Computed values

Compound, Space group, Method, Result
CdSn5Te6, C2/m, r²SCAN, ρ 6.446 g/cc; mean nearest-neighbour distance 3.124 Å; length of lattice vector a 7.735 Å; lattice parameter b 13.41 Å; lattice parameter c 7.749 Å; conventional unit cell angle β 109.5 °
Zr3In, P63/mmc, PBEsol, single-crystal elastic constant C33 194.4 GPa; single-crystal elastic constant C44 39.43 GPa; Poisson's ratio (Voigt–Reuss–Hill average) 0.319; longitudinal sound velocity v_l (polycrystalline) 4.667 km s⁻¹; aggregate shear-wave velocity V_S 2.408 km s⁻¹; θ_D from elastic constants 288.0 K